Computed values

Within PBEsol, CuCr2O3 (C2/m) is found to have an E_form of -1.2 eV per atom.

Within PBEsol, AuAg2Sn (P-6m2) is found to have an E_form of 0.1 eV per atom.